## RbIn(OH)₄ (No. 5)
r2SCAN meta-GGA results
computed band gap: 4.00 eV

## RbLiSe (No. 129)
r2SCAN meta-GGA results
density ρ: 3.57 g/cc
cohesive energy per atom: 3.00 eV per atom

## CsZrF5 (P4/m)
r²SCAN+rVV10 results
net spin moment: 0.00 μB per atom

## H2B2P2O7 (C2)
r2SCAN meta-GGA results
net spin moment: 0.00 μB per atom